Calculated properties

* (11-20)-oriented rhombohedral AlBNAs surface (R3m, no. 160), film 9.8 angstroms in thickness: HSE06@PBE calculated bandgap 1.43 eV
* Na2Te (Fm-3m), (111) surface, 16.4 Å film: revPBE calculated bandgap 2.40 eV
* (110)-oriented zinc-blende ZnSe surface (F-43m, no. 216), film 11.9 angstroms in thickness: HSE06@PBE calculated bandgap 2.68 eV [lab value: bulk ZnSe (F-43m): band gap 2.7 eV (bulk)]
* trigonal Fe-Pd-Co-Ni compound FePd2Co3Ni3 (P31m, no. 157): LDA calculated bandgap 0.00 eV